Calculated properties

r2SCAN predicts that ScAu2Ga (P63/mmc) has an average imaginary part of the interband relative permittivity (800–2500 nm) of 31.

r2SCAN predicts that Ag2 Mg2 Sn2 Sr1 (R$\bar{3}$m) has an average imaginary part of the interband relative permittivity (800–2500 nm) of 6.6.

r2SCAN predicts that Lu1 Pd2 Si1 (Pnma) has an average imaginary part of the interband relative permittivity (800–2500 nm) of 31.

r2SCAN gives Au1 Cu2 S4 Si1 (I$\bar{4}$2m) an average imaginary part of the interband relative permittivity (800–2500 nm) of 7.2.

r2SCAN predicts that CuAu6 (R-3m) has an average imaginary part of the interband relative permittivity (800–2500 nm) of 3.6.

r2SCAN gives Zr4CO (P2/m) an average imaginary part of the interband relative permittivity (800–2500 nm) of 26.

r2SCAN predicts that Nb1 Ti3 Zn2 (P4/mmm) has an average imaginary part of the interband relative permittivity (800–2500 nm) of 47.

r2SCAN gives C2 Rh1 Y1 (Amm2) an average imaginary part of the interband relative permittivity (800–2500 nm) of 12.

r2SCAN gives La1 Ru1 Y1 (P2$_1$/c) an average imaginary part of the interband relative permittivity (800–2500 nm) of 34.

r2SCAN predicts that C2 Mn1 Y1 (P6$_3$/mmc) has an average imaginary part of the interband relative permittivity (800–2500 nm) of 14.

r2SCAN+rVV10 gives Ag2 Al1 Mg1 Se4 (I$\bar{4}$) an average imaginary part of the interband relative permittivity (800–2500 nm) of 5.4.

r2SCAN gives Cu1 N2 Ti4 (Cmcm) an average imaginary part of the interband relative permittivity (800–2500 nm) of 36.

r2SCAN gives Al5 Co1 Rh4 (P4/mmm) an average imaginary part of the interband relative permittivity (800–2500 nm) of 25.

r2SCAN predicts that Ge1 Si2 Ta5 (I4/mcm) has an average imaginary part of the interband relative permittivity (800–2500 nm) of 38.

r2SCAN predicts that B1 Cr1 Fe1 (Ima2) has an average imaginary part of the interband relative permittivity (800–2500 nm) of 47.

r2SCAN predicts that Gd1 Pt1 (Pnma) has an average imaginary part of the interband relative permittivity (800–2500 nm) of 30.

r2SCAN predicts that Y3Au2Ge4 (C2/m) has an average imaginary part of the interband relative permittivity (800–2500 nm) of 28.

r2SCAN predicts that Pt3 Sb1 (Cmmm) has an average imaginary part of the interband relative permittivity (800–2500 nm) of 28.

r2SCAN predicts that Au1 Mg2 Pd1 (P4/mmm) has an average imaginary part of the interband relative permittivity (800–2500 nm) of 25.

r2SCAN gives Al1 La2 Ru2 (Immm) an average imaginary part of the interband relative permittivity (800–2500 nm) of 33.

r2SCAN predicts that MgZr3Tc2 (P4/mmm) has an average imaginary part of the interband relative permittivity (800–2500 nm) of 25.

r2SCAN gives W5Mo3 (P4/mmm) an average imaginary part of the interband relative permittivity (800–2500 nm) of 20.

r2SCAN gives Mn3Pd4Sn (I4/mmm) an average imaginary part of the interband relative permittivity (800–2500 nm) of 40.

r2SCAN gives Ga1 Ge4 La4 Ni2 (C2/m) an average imaginary part of the interband relative permittivity (800–2500 nm) of 35.